| compound | symmetry | theory | E_f [eV per atom] |
|---|---|---|---|
| Janus SnSSe | P3m1 | optB88-vdW | -0.37 |
| chromium iron arsenide Cr3FeAs4 | No. 10 | PET-OMat-S (machine-learned potential) | -0.14 |